First-principles data

With r2SCAN-D4/SMD//B3LYP-D4 with 12 explicit outer waters, we obtain for the aqueous equilibrium [TiF6]²⁻ + F⁻ ⇌ [TiF7]³⁻ (remark: the same calculation in ωB97M-V/SMD missed its lab check; the method's mean absolute error on like measurements is 1.9 log units; a species often fell apart among outer waters) a log10 of the stability constant at 25 °C of -13.3.
With rev-vdW-DF2, we obtain for a 3-atom Ni cluster on monolayer MoS2 (lowest form found, unreacted with the surface) (remark: the same calculation in r2SCAN+rVV10 missed its lab check; the program warned about an electronic state) an average binding energy per atom of the supported cluster, free-atom reference (positive = bound) of 3.51 eV.
Calculations on Al(N(CH₃)₂)* → Al* + N(CH₃)₂* on the W(110) surface with harmonic transition-state theory on RPBE//rev-vdW-DF2 yield a log10 of the rate constant of the forward reaction in s⁻¹ at 200 °C of 7.4, a log10 of the rate constant of the forward reaction in s⁻¹ at 300 °C of 8.4, a log10 of the rate constant of the forward reaction in s⁻¹ at 400 °C of 9.1 and a log10 of the backward rate constant in site⁻¹ s⁻¹ at 300 °C and unit coverages of 8.1.
With hybrid DFT (HSE06), we obtain for Fe on Si's site in 4H-SiC (P63mc) (4H polytype, charge 0, spin 2, on the hexagonal site of Si, about Cs symmetry, nucleus: C with 3 Si at 1.86 Å and 1 Fe at 1.98 Å, 1.98 Å from the atom with the most spin) an isotropic ¹³C hyperfine coupling constant of 7.84 MHz, a dipolar ¹³C hyperfine coupling constant T (A∥ = a_iso + 2T) of 3.81 MHz, a net unpaired spin inside the atomic Voronoi polyhedron of 0.150 electrons, an atomic s spin population ρ_s (PAW sphere) of 0.006 electrons and a spin-up minus spin-down p occupation in the atom's PAW sphere of 0.063 electrons.
Calculations on (110)-twinned MnP-type NiSi with Si replaced by C at the twin boundary (2.94 at/nm² of solute) with LAK + Landauer transport (remark: the same calculation in r2SCAN missed its lab check on pure metals' clean boundaries) yield a solute-induced increase in specific grain boundary resistance of 0.79 fΩ m², a RA product of 1.98 fΩ m², an average probability of electron reflection of 54.2 % and an area-normalised Landauer conductance, G/A of 0.2741 ×10¹⁵ S/m².
With r2SCAN + T-matrix and Boltzmann transport, we obtain for substitutional Y in Si (defect charge -1, Y in a relaxed off-site position, scattering by free carriers excluded, 1e20 defects per cm³) (remark: this method missed its lab check on dopants that give free carriers; rough, as an atom is too loosely held to be harmonic) an average phonon-defect relaxation rate 1/τ at 1 THz, force-constant change only of 2.5 ns⁻¹, an average phonon-defect relaxation rate 1/τ at 1.5 THz, force-constant change only of 530 ns⁻¹, an average phonon-defect relaxation rate 1/τ at 2 THz, force-constant change only of 22 ns⁻¹, an average phonon-defect relaxation rate 1/τ at 3 THz, force-constant change only of 190 ns⁻¹, an average phonon-defect relaxation rate 1/τ at 4 THz, force-constant change only of 230 ns⁻¹ and an average phonon-defect relaxation rate 1/τ at 6 THz, force-constant change only of 170 ns⁻¹.
Calculations on Ru₂CaP₂ (I4/mmm, No. 139) (r2SCAN lattice parameters and atomic positions) with HSE06 + Boltzmann transport with a constant mean free path (remark: the same calculation in r2SCAN missed its lab check) yield an ordinary R_H at 295 K (H ∥ a, low-field limit, negative if electron-like) of 2.41 ×10⁻¹⁰ m³/C, a low-field ordinary Hall coeff. (295 K, B ∥ c, n-type negative) of -3.65 ×10⁻¹⁰ m³/C and a direction-averaged initial slope dρ_H/dB of the ordinary Hall resistivity at 295 K (negative if electron-like) of 0.392 ×10⁻¹⁰ m³/C.
Calculations on an In atom (with a share of the trapped electrons; neighbours O at 2.07, 2.19 and 2.23 Å; nearest metal In at 2.93 Å; 2.23 Å from the defect) at an O vacancy holding one H (charge -1; as H on metal; the missing O was bonded to 3 In and 1 Ga; nearest metals Ga at 2.0 Å, In at 2.2 Å, In at 2.3 Å, In at 2.7 Å and In at 3.0 Å) in reduced-density amorphous InGaZnO₄ (ρ = 5.53 g cm⁻³) with LAK ΔSCF on r2SCAN geometries (remark: not checked against measurements; a learned potential made the glass; metals trap two of the electrons, and in HSE06 such forms are almost never as stable as charge +1; without the cell's charged background, about 0.2 eV higher per unit of positive charge) yield an In 3d XPS binding energy shift vs. the mean over In atoms in the defect-free film of 0.02 eV.